DFT results

Task: estimate the optB88-vdW//rev-vdW-DF2 result for the decomposition of surface-bound CH3OH to surface-bound CH3O and H on Ir(111) with 2.9 coadsorbed CH2CHCH2 per nm² (supercell area of 1.03 nm²) (remark: the same calculation in rev-vdW-DF2 missed its lab check on clean surfaces' barriers).
Answer: ETS − EIS, with the adsorbed reactant as initial state 0.60 eV and reverse reaction barrier with respect to separately adsorbed products 0.61 eV

Q: What does rev-vdW-DF2 give for the dissociation of adsorbed SiF2N(CH3)2 into adsorbed SiFN(CH3)2 and adsorbed F on the Si-terminated (021) surface of ZrSi2 (c < a < b setting) (remark: this method missed its lab check)?
A: The ETS − EIS, with the adsorbed reactant as initial state is 1.16 eV.

Task: estimate the r2SCAN+rVV10//rev-vdW-DF2 result for the reaction Rh(hfac)(CO)2* → Rh(hfac)(CO)* + CO* on Rh(211) precovered with 5.6 CH3 per nm² (1.78 nm² cell, hfac: hexafluoroacetylacetonate) (remark: the same calculation in rev-vdW-DF2 missed its lab check on clean surfaces' barriers; the slab's lower magnetic state isn't used).
Answer: ETS − EIS, with the adsorbed reactant as initial state 0.35 eV, transition-state energy relative to the gas-phase reactant -2.31 eV and difference in gas-referenced transition-state energy between the covered and clean surfaces (covered − clean) 2.33 eV

Task: estimate the RPBE//rev-vdW-DF2 result for the reaction Co(iPr-amd)2* → Co(CH3CH(CH3)NC(CH2)NCH(CH3)CH3)(iPr-amd)* + H* on Co/Si-terminated CoSi2(110) (iPr-amd: N,N'-diisopropylacetamidinate) (remark: may be bound too weakly, as this method favours another spin; the barrier may be far too high, as the path may not begin at the reactant's lowest pose; the reactant is unbound in this method, so this means little).
Answer: ETS − EIS, with the adsorbed reactant as initial state 0.80 eV

Task: estimate the r2SCAN+rVV10//rev-vdW-DF2 result for the splitting of surface-bound SiHCl3 into adsorbed SiHCl2 and one chlorine adatom on the silicon-terminated (10-12) face of TaSi2 precovered with 6.5 iodine atoms per square nanometer (supercell area of 1.53 nm²) (remark: the same calculation in rev-vdW-DF2 missed its lab check on clean surfaces' barriers; the surface itself rearranges; an adsorbed state may be short-lived; the layer rearranges into a higher form than its reference, and a lower one may exist; the search may have missed a lower arrangement of the layer).
Answer: ETS − EIS, with the adsorbed reactant as initial state 3.22 eV

Task: estimate the rev-vdW-DF2 result for AlHCl2(a) → AlCl2(a) + H(a) on RuAl(110)-Al/Ru (remark: this method missed its lab check; the top lies below the separated reactants or products).
Answer: ETS − EIS, with the adsorbed reactant as initial state 0.03 eV and transition-state energy relative to the gas-phase reactant -2.89 eV

Task: estimate the rev-vdW-DF2 result for the reaction Hf(NH2)F4* → HfF4* + NH2* on Hf/N-terminated HfN(100) (remark: this method missed its lab check).
Answer: ETS − EIS, with the adsorbed reactant as initial state 1.34 eV

Task: estimate the r2SCAN+rVV10//rev-vdW-DF2 result for the reaction chd* → cyclo[CH2CHCHCHCHCH]* + H* on Mo(110) precovered with 1.7 PhEt per nm² (1.75 nm² cell, PhEt: ethylbenzene, chd: 1,3-cyclohexadiene) (remark: the same calculation in rev-vdW-DF2 missed its lab check on clean surfaces' barriers; the layer rearranges into a higher form than its reference, and a lower one may exist; the search may have missed a lower arrangement of the layer).
Answer: ETS − EIS, with the adsorbed reactant as initial state 0.35 eV

Q: What does RPBE//rev-vdW-DF2 give for the reaction Ti(CH3CH(CH3)O)4* → Ti(CH3CH(CH3)O)3(CH3C(CH3)O)* + H* on Si-terminated C54-TiSi2(111) precovered with 7.7 CH3 per nm² (1.82 nm² cell) (remark: the surface itself rearranges; an adsorbed state may be short-lived; a lower path may have been missed; the reactant is unbound in this method, so this means little)?
A: The ETS − EIS, with the adsorbed reactant as initial state is 2.54 eV.

Q: What does r2SCAN+rVV10//rev-vdW-DF2 give for the reaction HCOOH* → CHOH* + O* on Ru(0001) precovered with 4.9 C2H5 per nm² (1.02 nm² cell) (remark: the same calculation in rev-vdW-DF2 missed its lab check on clean surfaces' barriers; the layer has a lower arrangement that the search missed; the barrier may be too high, as the path starts above the reactants' lowest state; the search may have missed a lower arrangement of the layer)?
A: The ETS − EIS, with the adsorbed reactant as initial state is 1.17 eV, the transition-state energy relative to the gas-phase reactant is 0.28 eV and the difference in gas-referenced transition-state energy between the covered and clean surfaces (covered − clean) is 0.75 eV.

Q: What does rev-vdW-DF2 give for Ni(CH2CHCH2)2(ads) → Ni(CH2CHCH2)(CH2CCH2)(ads) + H(ads) on Si-terminated NiSi2(111), N(CH3)2-precovered at 2.6 nm⁻² (supercell area of 1.15 nm²) (remark: this method missed its lab check on clean surfaces' barriers; the barrier may be too low, as DFT didn't follow the whole path)?
A: The ETS − EIS, with the adsorbed reactant as initial state is 1.54 eV, the transition-state energy relative to the gas-phase reactant is -0.58 eV and the difference in gas-referenced transition-state energy between the covered and clean surfaces (covered − clean) is 0.89 eV.

Task: estimate the r2SCAN+rVV10//rev-vdW-DF2 result for the SiH2I2* → SiHI2* + H* step on PtSi(011) with Si termination, axes b < a < c, and 5.1 F per nm² preadsorbed (supercell area of 1.58 nm²) (remark: the same calculation in rev-vdW-DF2 missed its lab check on clean surfaces' barriers; it may split as it lands).
Answer: ETS − EIS, with the adsorbed reactant as initial state 0.44 eV

Task: estimate the RPBE//rev-vdW-DF2 result for the reaction Ni(CH2CHCH2)(Cp)* → Ni(CH2CCH2)(Cp)* + H* on Ni-terminated δ-Ni2Si(100) (axes b < a < c) (remark: an adsorbate's ring lies on the surface, and has nearly left its metal; the barrier may be too low, as DFT didn't follow the whole path; DFT didn't follow the whole path).
Answer: ETS − EIS, with the adsorbed reactant as initial state 1.68 eV

Q: What does RPBE//rev-vdW-DF2 give for Al(C2H5)2Cl(ads) → Al(C2H5)Cl(ads) + C2H5(ads) on Al/Cu-terminated θ CuAl2(101) (remark: the saddle is mainly another motion than the bond's breaking)?
A: The ETS − EIS, with the adsorbed reactant as initial state is 0.49 eV and the transition-state energy relative to the gas-phase reactant is 0.10 eV.

Q: What does r2SCAN+rVV10//rev-vdW-DF2 give for HfF4(ads) → HfF3(ads) + F(ads) on HfSi(210) (Si termination, b < c < a setting) (remark: the same calculation in rev-vdW-DF2 missed its lab check)?
A: The ETS − EIS, with the adsorbed reactant as initial state is 0.93 eV and the transition-state energy relative to the gas-phase reactant is -1.77 eV.

Q: What does r2SCAN+rVV10//rev-vdW-DF2 give for the reaction CH2CHNCH2* → CH2CHNCH* + H* on Al-terminated NiAl(100) (remark: the same calculation in rev-vdW-DF2 missed its lab check)?
A: The ETS − EIS, with the adsorbed reactant as initial state is 1.10 eV and the transition-state energy relative to the gas-phase reactant is -2.57 eV.

Task: estimate the r2SCAN+rVV10//rev-vdW-DF2 result for CH3NCH2(ads) → CH3NCH(ads) + H(ads) on Al-terminated D023-ZrAl3(110) (remark: the same calculation in rev-vdW-DF2 missed its lab check).
Answer: ETS − EIS, with the adsorbed reactant as initial state 0.71 eV and transition-state energy relative to the gas-phase reactant -0.97 eV

Q: What does r2SCAN+rVV10//rev-vdW-DF2 give for the elementary step CH2CHCH2* → CH2CHCH* + H* on RhAl(110) (Al/Rh termination, AlCl precoverage 5.9 nm⁻²) (supercell area of 1.01 nm²) (remark: the same calculation in rev-vdW-DF2 missed its lab check on clean surfaces' barriers; an adsorbed state may be short-lived; a lower path, on which other bonds change too, may exist; only an estimate, as no saddle converged)?
A: The ETS − EIS, with the adsorbed reactant as initial state is 1.61 eV and the reverse reaction barrier with respect to separately adsorbed products is 0.76 eV.

Task: estimate the r2SCAN+rVV10//rev-vdW-DF2 result for the reaction SiH3CH3* → SiH2CH3* + H* on Co/Si-terminated CoSi(100) precovered with 2.6 acac per nm² (1.56 nm² cell, acac: acetylacetonate) (remark: the same calculation in rev-vdW-DF2 missed its lab check on clean surfaces' barriers; the slab's lower magnetic state isn't used).
Answer: ETS − EIS, with the adsorbed reactant as initial state 0.02 eV and reverse reaction barrier with respect to separately adsorbed products 0.09 eV

Task: estimate the rev-vdW-DF2 result for the reaction TiCl4* → TiCl3* + Cl* on Al-terminated Al3Ti(110) precovered with 7.1 CH3 per nm² (1.4 nm² cell) (remark: this method missed its lab check on clean surfaces' barriers; the layer has a lower arrangement that the search missed; the surface itself rearranges; the layer rearranges into a higher form than its reference, and a lower one may exist; the search may have missed a lower arrangement of the layer; the layer is metastable; getting through the layer probably has a higher barrier; only an estimate, as no saddle converged).
Answer: ETS − EIS, with the adsorbed reactant as initial state 0.22 eV and transition-state energy relative to the gas-phase reactant -0.12 eV

Q: What does optB88-vdW//rev-vdW-DF2 give for cleavage of iodine from surface-bound SiBrI3, with SiBrI2 and I both staying adsorbed, on Mo5Si3(110) terminated by silicon (remark: the same calculation in rev-vdW-DF2 missed its lab check; the barrier may be too low, as DFT didn't follow the whole path)?
A: The ETS − EIS, with the adsorbed reactant as initial state is 0.28 eV and the transition-state energy relative to the gas-phase reactant is -2.28 eV.

Q: What does RPBE//rev-vdW-DF2 give for the reaction Al(C2H5)2(EtCp)* → Al(C2H5)(EtCp)* + C2H5* on Al/Ir-terminated IrAl(110) (remark: an adsorbate's ring lies on the surface, and has nearly left its metal)?
A: The ETS − EIS, with the adsorbed reactant as initial state is 0.47 eV.

Task: estimate the rev-vdW-DF2 result for the reaction TiCpCl3* → TiCpCl2* + Cl* on Si/Ti-terminated Ti5Si3(0001) (remark: this method missed its lab check; the program warned about an electronic state; the path may rise further; it probably has a faster way to split; only an estimate, as no saddle converged).
Answer: ETS − EIS, with the adsorbed reactant as initial state 0.01 eV and transition-state energy relative to the gas-phase reactant -2.56 eV

Task: estimate the rev-vdW-DF2 result for the reaction H2* → 2 H* on Al-terminated γ-TiAl(110) precovered with 4.4 N(CH3)2 per nm² (supercell area of 1.37 nm²) (remark: this method missed its lab check on clean surfaces' barriers; the saddle is mainly another motion than the bond's breaking).
Answer: ETS − EIS, with the adsorbed reactant as initial state 0.61 eV, reverse reaction barrier with respect to separately adsorbed products 2.14 eV and transition-state energy relative to the gas-phase reactant 0.53 eV